compound  symmetry  theory  remark  energy of mixing from BaCa2MgSi2O8 and BaCa2MgSn2O8 in the P-3 structure [meV/atom]
BaCa2MgSnSiO8  P3  r²SCAN  doubtful: the cell and its end members may not have kept one structure  30.08